HSE06 with r2SCAN's spin-orbit shift predicts that a vertical CH/ZrNI heterostructure of monolayers has a calculated band gap of the bottom layer of 1.17 eV and a calculated band gap of the top layer of 4.32 eV.
HSE06 with r2SCAN's spin-orbit shift gives a vertical ZrSeS/ZrS2 heterostructure of monolayers a calculated band gap of the bottom layer of 1.98 eV and a calculated band gap of the top layer of 1.38 eV.
HSE06 with r2SCAN's spin-orbit shift predicts that a vertical HfSeS/MoTe2 heterostructure of monolayers has a calculated band gap of the bottom layer of 1.37 eV and a calculated band gap of the top layer of 1.41 eV.
HSE06 with r2SCAN's spin-orbit shift gives MoSe2 on CdPSe3 a calculated band gap of the bottom layer of 2.37 eV and a calculated band gap of the top layer of 1.79 eV.